We ran r2SCAN+U on F₂Mn₃O₂ (#5) and found that its net magnetic moment μ is 0.00 μB per atom.